With TASK on r²SCAN geometries, we obtain for InAlP₂ in the P-4m2 structure with 6.25% substitution of Al by Cd (6.8×10²⁰ cm⁻³) (ordered alloy, periodic dopants in charge state q = 0, undoped lattice parameters from r2SCAN, w/o SOC) (remark: not checked against measurements) a shift of the valence band edge on doping (aligned at the host's cores) of 0.081 eV, a spectral weight kept by the valence band edge of 94 %, a share of the valence band edge on Cd of 2.1 %, a shift of the conduction band edge on doping (aligned at the host's cores) of 0.061 eV, a spectral weight kept by the conduction band edge of 97 % and a share of the conduction band edge on Cd of 0.9 %.